Within r²SCAN ΔSCF, a Zn atom (neighbours O at 1.97, 2.01, 2.06 and 2.08 Å; nearest metal Ga at 2.84 Å; 2.54 Å from the defect) at an O vacancy (charge +2; the missing O was bonded to 2 In and 2 Zn; nearest metals In at 2.4 Å, Zn at 2.4 Å, In at 2.4 Å, Zn at 2.5 Å and Zn at 3.2 Å) in melt-quenched amorphous InGaZnO$_{4}$ (quench rate 270 K/ps) (remark: not checked against measurements; a learned potential made the glass; without the cell's charged background, about 0.2 eV higher per unit of positive charge) is found to have a Zn 2p core-level binding energy shift relative to the Zn average in the defect-free film of 0.77 eV.